First-principles data

Formula & Space group & Case & Functional & Remark & Result \\
\hline
MgCd$_2$ZnO$_4$ & Amm2, No. 38 & - & PET-OMat-S (machine-learned potential) & without LO-TO splitting & highest phonon wavenumber at q = 0 (without LO–TO splitting) 493 1/cm \\
InAl$_4$N$_2$P$_3$ & R3m, No. 160 & biaxial ε$_∥$ = +2%, (10$\bar{1}$0) plane & PBEsol & - & frequency of the lowest Γ-point optical mode (negative values denote imaginary frequencies) 57.80 1/cm \\